Relaxed structures from a DFT study of cleavage through a sheet of interstitial H in the (001) plane of MoSi2 (I4/mmm); C11b structure, 2.44 H per nm² or 1 per 4 primitive cells of the plane, neutral cell, cut between atomic planes 1.33 Å apart, with Si outermost on both sides

They can include metastable forms, forms that only their symmetry keeps from distorting, and reference structures, such as a clean host or a free molecule. Many lattices were held, and may come from another functional. Learned potentials proposed many of the starting structures, and made any amorphous part.

A slab (1 H, 12 Mo and 24 Si atoms), relaxed in r2SCAN with the first 12 atoms held:
37
Lattice="6.4041 0 0 0 6.4041 0 0 0 22.9" pbc="T T F"
Si 1.602 1.601 10.159
Si 4.805 1.601 10.159
Si 1.602 4.803 10.159
Si 4.805 4.803 10.159
Mo 0.001 0 11.446
Mo 3.203 0 11.446
Mo 0.001 3.202 11.446
Mo 3.203 3.202 11.446
Si 1.602 1.601 12.734
Si 4.805 1.601 12.734
Si 1.602 4.803 12.734
Si 4.805 4.803 12.734
Si 0.002 0 6.362
Si 3.203 0 6.362
Si 0.002 3.201 6.362
Si 3.203 3.201 6.362
Mo 1.602 1.601 7.571
Mo 4.805 1.601 7.571
Mo 1.602 4.803 7.571
Mo 4.805 4.803 7.569
Si 0.001 3.202 8.849
Si 3.204 3.202 8.849
Si 0.001 6.403 8.849
Si 3.204 6.403 8.849
Si 0.002 0 14.049
Si 3.203 0 14.049
Si 0.002 3.201 14.049
Si 3.203 3.201 14.049
Mo 1.602 1.601 15.345
Mo 4.805 4.803 15.277
Mo 4.805 1.601 15.388
Mo 1.602 4.803 15.388
Si 0 3.203 16.543
Si 3.205 3.203 16.543
Si 0 6.402 16.543
Si 3.205 6.402 16.543
H 1.602 1.601 17.117

A slab (1 H, 12 Mo and 24 Si atoms), relaxed in r2SCAN with the first 12 atoms held:
37
Lattice="6.4041 0 0 0 6.4041 0 0 0 22.9" pbc="T T F"
Si 1.602 1.601 10.159
Si 4.804 1.601 10.159
Si 1.602 4.803 10.159
Si 4.804 4.803 10.159
Mo 0.001 0 11.446
Mo 3.203 0 11.446
Mo 0.001 3.202 11.446
Mo 3.203 3.202 11.446
Si 1.602 1.601 12.734
Si 4.804 1.601 12.734
Si 1.602 4.803 12.734
Si 4.804 4.803 12.734
Si 0.001 0 6.356
Si 3.203 0 6.356
Si 0.001 3.202 6.361
Si 3.203 3.202 6.357
Mo 1.602 1.6 7.573
Mo 4.804 1.601 7.573
Mo 1.602 4.803 7.573
Mo 4.804 4.803 7.573
Si 0.001 0 8.844
Si 3.203 0 8.846
Si 0 3.202 8.847
Si 3.203 3.202 8.844
Si -0.001 0 14.032
Si 0.001 3.202 14.033
Si 3.204 3.202 14.032
Si 3.204 0 14.063
Mo 1.596 1.606 15.327
Mo 4.809 1.607 15.328
Mo 1.596 4.798 15.327
Mo 4.809 4.797 15.328
Si 0 0 16.499
Si 3.199 3.202 16.499
Si 3.204 0 16.588
Si 0.004 3.202 16.601
H 0.004 3.202 18.091

A periodic cell of the crystal with a sheet of the guest (1 H, 12 Mo and 24 Si atoms), relaxed in r2SCAN with its height free:
37
Lattice="6.4041 0 0 0 6.4041 0 -1.601 -1.601 11.7335" pbc="T T T"
Si 0.007 -0.022 0.702
Si 3.21 -0.038 0.707
Si 0.007 3.228 0.702
Si 3.209 3.243 0.707
Mo 1.609 1.602 1.961
Mo 4.807 1.602 1.961
Mo 1.605 4.804 1.975
Mo 4.812 4.803 1.976
Si 0.006 0.007 3.266
Si 3.208 0.007 3.268
Si 0.007 3.197 3.266
Si 3.208 3.197 3.269
Si 1.607 1.602 4.591
Si 4.81 1.603 4.591
Si 1.607 4.805 4.592
Si 4.81 4.804 4.592
Mo 0.006 0.002 5.881
Mo 3.208 0.002 5.88
Mo 0.006 3.202 5.88
Mo 3.208 3.203 5.88
Si 1.607 1.606 7.161
Si 4.809 1.601 7.161
Si 1.607 4.8 7.16
Si 4.809 4.804 7.161
Si 0.019 0.001 8.48
Si 3.196 0.001 8.48
Si 0.005 3.203 8.491
Si 3.21 3.204 8.491
Mo 1.607 1.604 9.792
Mo 4.809 1.608 9.789
Mo 1.607 4.802 9.791
Mo 4.81 4.799 9.789
H 4.816 0.004 10.685
Si 0.14 0 11.119
Si 3.077 0 11.119
Si 0.004 3.203 11.08
Si 3.209 3.202 11.08
